- SrRh2P2 in I4/mmm, on the lattice of BaRh2P2: DFT (LDA) (remark: without LO-TO splitting) highest-frequency Γ mode without LO–TO splitting 375 cm-1
- InAuO2 in P6_3/mmc: DFT (r2SCAN) (remark: without LO-TO splitting) highest-frequency Γ mode without LO–TO splitting 672 cm-1
- Ga7P6Sb in R3m, on the lattice of In7P6Sb: SevenNet-l3i5 (machine-learned potential) (remark: without LO-TO splitting) highest-frequency Γ mode without LO–TO splitting 281 cm-1
- Sc2In2AlN5 in R3m, external pressure of 2 GPa: DFT (PBEsol) (remark: without LO-TO splitting) highest-frequency Γ mode without LO–TO splitting 663 cm-1
- BaO4Br2 in Ccce: HSE06+D3 (remark: without LO-TO splitting) highest-frequency Γ mode without LO–TO splitting 782 cm-1
- CaMgScIn in F-43m: DFT (PBEsol) (remark: without LO-TO splitting) highest-frequency Γ mode without LO–TO splitting 230 cm-1
- Pb2Sn2S3Se in R-3m: DFT (PBEsol) (remark: without LO-TO splitting) highest-frequency Γ mode without LO–TO splitting 230 cm-1
- tin selenide in P3m1: r2SCAN+rVV10 (remark: without LO-TO splitting) highest-frequency Γ mode without LO–TO splitting 203 cm-1
- La2Ag2Al in Immm, using the Ca2Ag2Al cell parameters: hybrid DFT (HSE06) (remark: without LO-TO splitting) highest-frequency Γ mode without LO–TO splitting 268 cm-1
- Sc3Pd2Ga in P4/mmm: DFT (PBEsol) (remark: without LO-TO splitting) highest-frequency Γ mode without LO–TO splitting 267 cm-1
- Hf2TiSe3Te3 in P3m1: rVV10 (remark: without LO-TO splitting) highest-frequency Γ mode without LO–TO splitting 246 cm-1
- Li2Tl2STe3 in C2, (001) biaxial strain, ε = -0.5%: DFT (r2SCAN) (remark: without LO-TO splitting) highest-frequency Γ mode without LO–TO splitting 376 cm-1